Calculated properties

Calculations on the point defect Vac_O in monoclinic ZrO2 (P2_1/c) (charge +1, spin 1/2, on the O site with 3 Zr at a mean 2.09 Å, about C1 symmetry, nucleus: Zr with 6 O at 2.04 to 2.26 Å, 3.47 Å from the atom with the most spin) with r²SCAN on HSE06 geometries (remark: hardly checked against measurements for such a metal; the orbital term is left out, and may be large; the isotropic part lacks core polarization; in a test radical the isotropic part was over 25% off the all-electron value) yield a b(⁹¹Zr) (axial hf coupling, A∥ = a + 2b) of -10.0 MHz.